## TaNbW4 (Cmme), SL with (m, n) = (2, 2)
MACE-MPA-0 (machine-learned potential) results
energy of formation: -0.06 eV per atom